PET-OMat-S (machine-learned potential) run on Au1 Sb1 Sn1 (P2_13) finished: G_Hill = 15.59 GPa, Young's modulus E in the Hill approximation = 43.63 GPa, C11 = 95.59 GPa, C12 = 60.72 GPa, C44 = 14.46 GPa, Poisson's ratio ν_H in the Hill approximation = 0.400
PET-OMat-S+D3(BJ) (machine-learned potential) run on In2 S2 Se1 (R-3m) finished: G_Hill = 23.15 GPa, Young's modulus E in the Hill approximation = 58.17 GPa, C11 = 113.3 GPa, C12 = 38.16 GPa, C13 = 18.79 GPa, C33 = 38.22 GPa
PET-OMAD-S (machine-learned potential) run on In1 Ir1 Os1 Ti1 (F-43m) finished: G_Hill = 99.47 GPa, Young's modulus E in the Hill approximation = 260.2 GPa, C11 = 322.4 GPa, C12 = 177.9 GPa, C44 = 123.2 GPa, Poisson's ratio ν_H in the Hill approximation = 0.308
MACE-MPA-0 (machine-learned potential) run on ordered Hf0.5Zr0.5MoGe (I4mm) finished: G_Hill = 53.95 GPa, Young's modulus E in the Hill approximation = 146.1 GPa, C11 = 212.6 GPa, C12 = 195.1 GPa, C13 = 106.4 GPa, C33 = 267.4 GPa
PET-MAD-S 1.6 (machine-learned potential) run on Al1 Ca1 In1 Te4 (P4/nbm) finished: G_Hill = 13.73 GPa, Young's modulus E in the Hill approximation = 35.17 GPa, C11 = 36.62 GPa, C12 = 24.70 GPa, C13 = 13.50 GPa, C33 = 66.24 GPa
PET-OMat-S (machine-learned potential) run on BaZnIn2Ge (Imm2) finished: G_Hill = 12.82 GPa, Young's modulus E in the Hill approximation = 34.47 GPa, Poisson's ratio ν_H in the Hill approximation = 0.345, polycrystalline longitudinal sound velocity = 2.962 km s⁻¹, speed of sound (shear waves, polycrystal) = 1.441 km s⁻¹, elastic-constant Debye temperature T_D = 160.3 K
SevenNet-l3i5 (machine-learned potential) run on ordered Sr0.75Ca0.25AuAs (C2/m) finished: G_Hill = 21.45 GPa, Young's modulus E in the Hill approximation = 56.69 GPa, highest Γ-point phonon frequency of the simulation cell = 182.1 1/cm, Poisson's ratio ν_H in the Hill approximation = 0.322, polycrystalline longitudinal sound velocity = 3.252 km s⁻¹, speed of sound (shear waves, polycrystal) = 1.668 km s⁻¹
DFT-PBEsol run on CsYCdBr6 (P312) finished: G_Hill = 4.36 GPa, Young's modulus E in the Hill approximation = 11.71 GPa, C11 = 23.44 GPa, C12 = 11.98 GPa, C13 = 9.61 GPa
PET-OMat-S (machine-learned potential) run on SrNiCuAl (R3m) finished: G_Hill = 27.22 GPa, Young's modulus E in the Hill approximation = 70.83 GPa, C11 = 131.7 GPa, C12 = 54.45 GPa, C13 = 23.67 GPa, C33 = 87.88 GPa
DFT-PBEsol run on CsKH2Br4 (I422) finished: G_Hill = 3.64 GPa, Young's modulus E in the Hill approximation = 9.90 GPa, C11 = 16.42 GPa, C12 = 14.92 GPa, C13 = 7.41 GPa
PET-OMat-S (machine-learned potential) run on Ag2 Al3 Co1 (P4/mmm) finished: G_Hill = 27.02 GPa, Young's modulus E in the Hill approximation = 74.51 GPa, C11 = 152.7 GPa, C12 = 85.67 GPa, C13 = 93.46 GPa, C33 = 100.2 GPa
PET-OMat-S (machine-learned potential) run on Nb6 Ti2 Zr1 (Fmmm) finished: G_Hill = 12.23 GPa, Young's modulus E in the Hill approximation = 35.54 GPa, highest Γ-point phonon frequency of the simulation cell = 195.3 1/cm, mixing enthalpy with respect to I4/mmm TiNb2 and I4/mmm ZrNb2 = 9.754 meV atom⁻¹, Poisson's ratio ν_H in the Hill approximation = 0.453, polycrystalline longitudinal sound velocity = 4.378 km s⁻¹